{"compound": "orthorhombic Hf₀.₅Zr₀.₅O₂ (Pbcn, nonpolar) doped with 3.12 cation% Al and 1.56 anion% H", "system": "stress-free, Zr₁₆Hf₁₅AlO₆₃H SQS supercell, one configuration", "method": "DFT (r2SCAN)", "remark": "not checked against measurements", "pseudocubic short-axis length [Å]": 4.942, "pseudocubic lattice parameter b_pc, with a_pc ≤ b_pc ≤ c_pc [Å]": 5.210, "longest edge of the pseudocubic cell [Å]": 5.713}
{"compound": "platinum (Pt)", "space_group": "Fm3̄m", "system": "Br at a vacancy trap site, Br adjacent to 12 Pt", "method": "r2SCAN+rVV10 on rescaled r2SCAN geometries", "remark": "not checked against measurements; run without spin, though r2SCAN would give the crystal moments; the small cell strains the interstitial, raising its energy", "interstitial Br–vacancy binding energy without zero-point correction (positive = attractive) [eV]": 4.78, "zero-point-corrected vacancy binding energy E_bind of interstitial Br (ZPE from r2SCAN, positive when binding is favorable) [eV]": 4.81}
{"compound": "shorted metal-ferroelectric-metal structure of Pca2_1 Hf₀.₅Zr₀.₅O₂(001) with Mo(110) as top and bottom electrodes", "system": "8 cation planes thick, ordered alloy, bcc Mo strained to fit the film, abrupt single-domain model, polarization counted from cubic fluorite, with 1/2 O added and 1/2 H added for each outermost cation at its top interface, at the bottom electrode", "method": "PBEsol on r2SCAN+rVV10 geometries", "remark": "the same calculation in r2SCAN+rVV10 missed its lab check; includes any change in the interface's bonding", "electron barrier change ΔΦ_n upon polarization switching (away from the electrode minus toward it) [eV]": 0.07}
{"compound": "clean (111) surface of rhodium", "system": "band of the antisymmetric deformation of CH3 bonded to C (the higher in wavenumber of 2 such; one mode per cell) at the reacting site before the step Et* + H* → C2H6 (earlier: C2H6 dissociates at a bond to H), simulation cell of 1.0 nm²", "method": "r2SCAN+rVV10", "remark": "such values missed their lab check in r2SCAN+rVV10", "harmonic vibrational frequency [cm-1]": 1462, "harmonic wavenumber after deuteration (H → D) [cm-1]": 1046}
{"compound": "SiH₃SiHSiH₃ adsorbed on Si-terminated NbSi₂(101̄2) precovered with 5.2 I per nm²", "system": "A = 1.53 nm²", "method": "rev-vdW-DF2", "remark": "this method missed its lab check on clean surfaces; the surface itself rearranges; the layer rearranges into a higher form than its reference, and a lower one may exist; an adsorbed state may be short-lived", "shift in adsorption energy vs. the clean surface (positive if weaker) [eV]": 1.05}
{"compound": "indium-doped HfO₂ in the polar Pca2_1 phase, In on 6.25% of cation sites with compensating V_O on 1.56% of O sites", "system": "film orientation (001), biaxial strain +2%, one Hf₃₀In₂O₆₃ SQS, switching path: uniform, polar ↔ spacer layer swap", "method": "r2SCAN+rVV10", "remark": "not checked against measurements; the path passes a structure below both polar states", "polarization switching barrier [meV per formula unit]": 24.0}
{"compound": "tausonite (strontium titanium oxide)", "system": "Ir_Sr center", "method": "DD-RSH-CAM", "remark": "spin-orbit coupling matters here, and is left out; less sure for a partly filled d or f shell; a charge may not be stable", "E(+/0) - E_VBM [eV]": 2.92, "E_CBM - E(+/0) [eV]": 1.35, "E(0/-) - E_VBM [eV]": 2.98, "E_CBM - E(0/-) [eV]": 1.29}
{"compound": "freestanding (110)-oriented monoclinic Hf₀.₅Zr₀.₅O₂ (P21/c) thin film with a thickness of 8 cation layers", "system": "hafnium and zirconium in alternating planes, 1 × (replacement of 3 O with 2 N) on each side per 38 Å² surface cell", "method": "r2SCAN+rVV10", "remark": "not checked against measurements", "avg. cation Bader charge, cation layer no. 7 from higher-vacuum-level surface [e]": 2.54, "avg. cation Bader charge, cation layer no. 8 from higher-vacuum-level surface [e]": 2.47}
{"compound": "acid attack by aqueous H₃O⁺ on Si(OH)₃-OH that hydrolyzes its Si-O bond", "system": "microsolvated by 6 extra waters, 1 mol/L etchant, associative route", "method": "r2SCAN-D4/SMD//B3LYP-D4", "remark": "this method missed its lab check; the change with temperature is unreliable; probably too high, as the hydronium must stay beside the bond", "log10 of the Eyring rate constant per bond (s⁻¹) at 80 °C and 1 M etchant": 2.6, "log10 of the Eyring rate constant per bond (s⁻¹) at 160 °C and 1 M etchant": 2.6}
{"compound": "gaseous Pd(NH2)(hfac)", "system": "name: amido(hexafluoroacetylacetonato)palladium", "method": "ωB97X-D3(BJ)", "net atomic charge of palladium in the Hirshfeld scheme [e]": 0.65, "q_Hirshfeld(NH2 ligand) [e]": -0.20, "Hirshfeld group charge of the hexafluoroacetylacetonato ligand [e]": -0.45}
{"compound": "titanium trialuminide (TiAl₃)", "space_group": "I4/mmm", "system": "Sᵢ center, H₂S and H₂ partial pressures of 1 bar each, compound formation neglected", "method": "DFT (r2SCAN)", "remark": "not checked against measurements", "log10 of the sulfur solubility (atoms per host atom) at 100 °C": -32.8, "log10 of the sulfur solubility (atoms per host atom) at 400 °C": -19.6, "log10 of the sulfur solubility (atoms per host atom) at 800 °C": -13.3}
{"compound": "vitreous Al₃O₃N", "system": "reaction Al-O + HBr → Al-Br + H-O of one molecule with one Al-O bond, one site selected as typical, initial bond length 1.79 Å, attacked Al linked to 2 O and 2 N, leaving-group O to 3 Al at 119° and 139° to the bond being broken", "method": "PBE0-D3(BJ) on r2SCAN+rVV10 geometries", "remark": "a learned potential made the glass; the molecule falls apart with no barrier", "calculated Γ–Γ gap of the periodic cell in the product configuration [eV]": 5.30}
{"compound": "clean (110) surface of molybdenum", "system": "C atom (bonded to N and 3 C; one of 2 alike) of intact adsorbed SiH2(NHtBu)2, coverage 0.65 × 10¹⁴ cm⁻²", "method": "r2SCAN+rVV10", "remark": "at best metastable, as a reacted form is lower", "C–N bond length [Å]": 1.50, "shortest C–C bond length [Å]": 1.52, "length of the longest carbon–carbon bond [Å]": 1.53, "perpendicular height above the outermost heavy atom of the adsorbate-free substrate [Å]": 3.6}
{"compound": "reaction SiH2Cl2* → SiH2Cl* + Cl* on Si-terminated MnP-type RhSi(011) (axes b < a < c) precovered with 4.4 PF3 per nm²", "system": "A = 1.58 nm²", "method": "rev-vdW-DF2", "Cl-Si bond length in the transition state (breaking bond) [Å]": 2.59, "ν_imag of the transition state (magnitude, slab frozen) [cm-1]": 85, "Q_ads^TS (Bader, net) [e]": -0.27, "ZPE correction to E_a,fwd [eV]": -0.02}
{"compound": "near-interface Ga dangling bond with three N back-bonds at SiO₂ on both polar faces of GaN", "system": "0.7 Å into the GaN from interface 1, the Ga face, (0001), of GaN against SiO2, total charge 0, reaction: among the atoms of Ga-H + H2O, a step that breaks Ga-H and O-H and forms Ga-O, Ga-H and H-H", "method": "RPBE", "remark": "one path at one site in one model; a more direct path may be much lower; not checked against measurements", "activation barrier in the forward direction [eV]": 0.96, "barrier height for the reverse reaction [eV]": 0.05}
{"compound": "hydroxylated monoclinic ZrO₂(001) (bridging OH density 7.5 nm⁻²)", "system": "band of the Mo-O stretch of O bonded to Mo and Zr (one mode per cell) at the reacting site after the step O-H* + MoO2Cl2 → O-MoO2Cl* + HCl, simulation cell of 1.1 nm²", "method": "DFT-PBEsol", "remark": "not checked against measurements; the product may have lower forms", "IR intensity per cell with the field normal to the surface [km/mol]": 15}
{"compound": "amorphous In-Zn oxide (In:Zn = 2:1)", "system": "O atom (bonded to 3 In and 1 Zn at 2.08 to 2.36 Å), defect-free, quenched sample 5", "method": "HSE06 on r2SCAN geometries", "remark": "such values missed their lab check; a learned potential made the glass", "¹⁷O quadrupolar coupling constant C_Q [MHz]": 3.43}
{"compound": "amorphous oxide of Ga and Zn in the atomic ratio 1:5", "system": "O atom (bonded to 4 Zn; 2.61 Å from the defect) at an O vacancy holding one H (charge +1; as H on metal; the missing O was bonded to 4 Zn; nearest metals Zn at 1.6 Å, Zn at 2.0 Å, Zn at 2.1 Å, Zn at 2.9 Å and Zn at 3.5 Å)", "method": "LAK on r2SCAN geometries", "remark": "such values missed their lab check; a learned potential made the glass", "¹⁷O quadrupolar coupling constant C_Q [MHz]": -1.47}
{"compound": "rutile (titanium(IV) oxide)", "system": "(Al_Ti + V_O) complex, charge +1, atom: Al with 5 O at 1.77 to 1.88 Å, part of the defect", "method": "r2SCAN ΔSCF", "remark": "such values missed their lab check, which had only other elements", "Al 2p BE shift referenced to the aluminum-on-titanium defect with charge -1 [eV]": -0.13, "Al 2p BE shift due to initial-state effects, relative to the Al-on-Ti defect at q = -1 [eV]": -0.14, "final-state relaxation contribution to the Al 2p BE shift (reference: Al on the Ti sublattice at charge -1) [eV]": 0.01}
{"compound": "interstitial oxygen near the interface between amorphous HfO₂ and the underlying amorphous InGa₃Zn₂O₈", "system": "a-HfO₂, 2.5 Å from interface 1, neighbours 2 Hf + 1 O at q = +2, 3 Hf + 1 Zn at q = -2", "method": "DFT (r2SCAN)", "remark": "one site in one model; the defect moves or rebonds away from this site; the same calculation in HSE06 missed its lab check", "effective electron correlation energy, U_eff, of the defect in charge state 0 [eV]": 1.34}
{"compound": "amorphous In-Ga-Zn oxide (In:Ga:Zn = 4:1:1)", "system": "In atom (bonded to 4 O; to 5 O without the defect; 2.02 Å from the defect) at an O vacancy (charge 0; the missing O was bonded to 4 In; nearest metals In at 1.6 Å, In at 1.9 Å, In at 2.0 Å, In at 2.7 Å and In at 3.6 Å)", "method": "LAK on r2SCAN geometries", "remark": "such values missed their lab check, which had only other elements; a learned potential made the glass", "¹¹⁵In NMR quadrupolar coupling parameter C_Q [MHz]": 155}
{"compound": "hexagonal La2O3", "space_group": "P-3m1", "system": "Ir on La's site", "method": "DD-RSH-CAM", "emission linewidth at 300 K for hole capture by the -1 charge state [eV]": 0.70}
{"compound": "one Re atom on free-standing monolayer 1H-WSe2 with a vacancy of one W and all its six Se neighbours", "method": "r2SCAN+rVV10", "remark": "this method missed its lab check; the empty opening is metastable", "E_ads at the most favorable site, referenced to the isolated atom, positive for binding [eV]": 7.73, "lowest-energy-site energy with respect to bulk rhenium [eV]": 0.23, "lowest-energy-site energy with respect to an adatom on the pristine monolayer [eV]": -6.91}
{"compound": "amorphous oxide of In and Ga in the atomic ratio 2:1", "system": "Ga atom (with a share of the trapped electrons; neighbours O at 1.85, 1.88 and 1.90 Å; nearest metal In at 2.62 Å; 2.1 Å from the defect) at an O vacancy holding one H (charge -1; as H on metal; the missing O was bonded to 1 In and 2 Ga; nearest metals In at 1.5 Å, Ga at 2.1 Å, Ga at 2.1 Å, In at 3.2 Å and Ga at 3.4 Å)", "method": "HSE06 ΔSCF on r2SCAN geometries", "remark": "not checked against measurements; a learned potential made the glass; the structure isn't a minimum in HSE06; it may ionize in a larger cell; metals trap two of the electrons, and in HSE06 such forms are almost never as stable as charge +1; without the cell's charged background, about 0.2 eV higher per unit of positive charge", "Ga 2p core-level binding energy shift relative to the Ga average in the defect-free film [eV]": -0.68}
{"compound": "beta-Ga2O3", "space_group": "C2/m", "system": "Rh on Ga's site, on the Ga site with 6 O neighbours at a mean 2.00 Å, net spin 1 μB at charge +1 and 0 μB at charge 0", "method": "HISS", "remark": "the host also self-traps holes; such barriers missed their lab check, and real ones can be far lower", "classical hole-capture energy barrier from the crossing of the configuration-coordinate curves, initial charge 0 [eV]": 0.35, "activation barrier for capture of a hole at charge 0, Marcus model [eV]": 0.31}
{"compound": "CH₃CHI_ad on the iridium (111) facet already bearing Cp ligands at a surface density of 1.9 nm⁻²", "system": "A = 1.61 nm²", "method": "RPBE//rev-vdW-DF2", "remark": "the same calculation in rev-vdW-DF2 missed its lab check on clean surfaces; the layer has a lower arrangement that the search missed", "formation energy E_f with respect to gaseous CH₄, HI and H₂ [eV]": 2.42}
{"compound": "MgZnO₂ (Pmc2₁) with 12.5% Al substitution for Zn (2.6×10²¹ cm⁻³)", "system": "ordered alloy, periodically repeated neutral dopants, lattice constants fixed at the undoped r2SCAN values, no SOC", "method": "LAK on r2SCAN geometries", "remark": "not checked against measurements", "VBM shift upon doping, with host-core alignment [eV]": -0.092, "spectral weight retained by the valence band edge [%]": 78, "aluminum character of the valence band edge [%]": 0.1, "conduction-band shift ΔE_c relative to the undoped crystal, aligned at the host cores [eV]": -0.075, "fraction of spectral weight preserved at the conduction band edge [%]": 99, "projection of the CBM state onto Al [%]": 2.4}
{"compound": "O vacancy near the interface of amorphous Al₂O₃ on monolayer MoS₂", "system": "3.7 Å deep in amorphous Al₂O₃ from interface 1, site coordinated to 3 Al, E_F = 0 measured from the VBM of 1L MoS₂, molecular O₂ reference", "method": "HISS", "remark": "one site in one model; not converged with the cell's size; not checked against measurements", "formation energy of the defect with charge q = +1 [eV]": 4.35}
{"compound": "pseudomorphic Al₀.₂₅Ga₀.₇₅N/GaN(0001)", "system": "Al atom (bonded to 3 N at 1.81 Å; 2.4 Å from the defect's centre; 3.4 Å into the Al0.25Ga0.75N from the interface at the N face (000-1) of GaN) at an N vacancy (charge +3; 4.1 Å into the Al0.25Ga0.75N from the interface at the N face (000-1) of GaN) in a stack", "method": "HSE06 ΔSCF", "remark": "atoms' shifts narrowly missed their lab check; one small model of the interface; the alloy is an ordered stand-in; the frozen core made Al's shifts 12% off in test molecules", "Al 2p core-level shift relative to the mean binding energy inside defect-free Al₀.₂₅Ga₀.₇₅N [eV]": 1.80}
{"compound": "near-interfacial C DB (three back bonds to Si) with added Cl in a stack of Al₂O₃ on (0001)-face 4H-SiC", "system": "1.1 Å into the 4H-SiC from its (0001̄) carbon-face interface with Al₂O₃ (interface 2)", "method": "HISS", "remark": "one site in one model; the site was built around H, so may be tight; a lower structure may be missing; the passivant also bonds to other atoms; not checked against measurements", "binding energy of Cl relative to a free Cl atom (positive if bound), charge state 0 before and after binding [eV]": 0.40, "energy required to remove the bound Cl as a free atom when the Fermi level lies at the 4H-SiC valence band maximum (VBM) [eV]": 0.40}
{"compound": "molybdenum mononitride (MoN)", "space_group": "Pnma", "system": "Cr_Mo center", "method": "PBEsol on r2SCAN geometries", "remark": "not checked against measurements; the perfect host can distort, which makes this less sure", "Cr impurity formation energy, referenced to bulk Cr and bulk Mo [eV]": 0.15}
{"compound": "Ge(100)-(2×1) passivated with one H per dimer atom, in which 1.6 H/nm² have been swapped for F", "system": "cell area 1.28 nm²", "method": "rev-vdW-DF2//r2SCAN+rVV10", "remark": "r2SCAN+rVV10 missed its lab check on level shifts", "vacuum level offset between the modified and unmodified surfaces (modified minus unmodified), referenced to the bulk-like region of the slab [eV]": 0.57}